Simulation summary

Mo1 S2 Se2 W1 (space group Cm, #8), atomically thin sheet, layer count 1; HSE06@PBE; E_vac − E_CBM 3.36 eV
ordered Sc₀.₅In₀.₅N(010) slab (space group C2/m, #12), 6.4-Å-thick slab; WC; E_vac − E_CBM 3.79 eV
ordered ZnSe₀.₄Te₀.₆(11-20) slab (space group R3m, #160), 8.4-Å-thick slab; GGA-PBE; E_vac − E_CBM 3.49 eV
ordered W₀.₅Mo₀.₅S₂, point defect Se_{S} (next to 1 Mo and 2 W) in a sheet, substitution level 1/24; r²SCAN (remark: doubtful); E_vac − E_CBM 4.19 eV
LiNbO3-type magnesium metasilicate(11-20) slab, 4.8-Å-thick slab; r²SCAN; E_vac − E_CBM 2.50 eV
ordered Cd₀.₂Zn₀.₈Se(11-20) slab (space group R3m, #160), 8.1-Å-thick slab; LDA; E_vac − E_CBM 4.07 eV
matlockite-type BaFI (space group P4/nmm), (100) surface, 11.5 Å film; GGA-PBE; E_vac − E_CBM 0.89 eV
diamond cubic elemental silicon(111) slab (space group Fd-3m, #227), H-capped slab of thickness 12.5 Å; rSCAN; E_vac − E_CBM 3.79 eV